First-principles data

formula  symmetry  system  theory  result
Hf3Ge2  P4/mbm  Zr substituting for Hf (4-fold site), 16.7% Zr  r²SCAN  lattice parameter a 7.131 Å; unit-cell parameter c 3.694 Å; mean dopant–neighbour distance over the 4 closest atoms 2.802 Å; relative variation of the volume per atom 0.708 %
Na3SbO4  P-43n  substitutional Ge impurity at the Sb site, 1 out of 4  r²SCAN  lattice parameter a 6.165 Å; mean dopant–neighbour distance over the 4 closest atoms 1.769 Å; relative variation of the volume per atom -1.475 %
BaTaS3  P63/mmc  substitutional Nb impurity at the Ta site, with 25% niobium  r²SCAN  lattice parameter a 6.923 Å; unit-cell parameter c 5.706 Å; mean dopant–neighbour distance over the 6 closest atoms 2.500 Å; relative variation of the volume per atom 0.082 %
NbSnPtS6  Cm  -  PBE+D3(BJ)  lattice parameter a 12.61 Å; length of lattice vector b 3.516 Å; unit-cell parameter c 8.386 Å; D_calc 5.566 g/cc; nearest-neighbor distance averaged over all atoms 2.430 Å; conventional unit cell angle β 105.9 °
CdMnSe2  Cm  -  r²SCAN  lattice parameter a 7.313 Å; length of lattice vector b 4.256 Å; unit-cell parameter c 7.342 Å
WMo2  -  (001)-cut slab, thickness ≈ 13 Å, indexed as {110} in the underlying cubic cell  GGA-PBEsol  lattice parameter a 3.138 Å; length of lattice vector b 4.439 Å; nearest-neighbor distance averaged over all atoms 2.669 Å; thickness between the outermost atoms 10.94 Å
Sb4S3Te3  Cm  -  PBE+D3(BJ)  lattice parameter a 19.72 Å; length of lattice vector b 4.085 Å; unit-cell parameter c 6.964 Å; D_calc 5.801 g/cc; nearest-neighbor distance averaged over all atoms 2.760 Å; conventional unit cell angle β 99.64 °
TiTa3Al2C2  P3m1  -  r²SCAN  lattice parameter a 3.067 Å; unit-cell parameter c 13.91 Å
Fe2PtNi9  P4/mmm  substitutional Cu impurity at the Ni site (site 1 of 4), with 11.1% copper  GGA-PBEsol  lattice parameter a 3.538 Å; unit-cell parameter c 10.59 Å; mean dopant–neighbour distance over the 12 closest atoms 2.497 Å; relative variation of the volume per atom 0.770 %
Cd3Hg3Se2Te4  P1  substitutional Cl impurity at the Se site (site 1 of 2), 1 out of 4  r²SCAN  lattice parameter a 4.615 Å; length of lattice vector b 7.905 Å; unit-cell parameter c 12.08 Å; mean dopant–neighbour distance over the 4 closest atoms 3.024 Å; relative variation of the volume per atom 2.722 %
In3GaTe2Se2  P3m1  -  r²SCAN+D3(BJ)  lattice parameter a 4.109 Å; unit-cell parameter c 17.15 Å
Ta3V3B4  P2/m  -  r²SCAN  lattice parameter a 5.941 Å; length of lattice vector b 3.173 Å; unit-cell parameter c 5.982 Å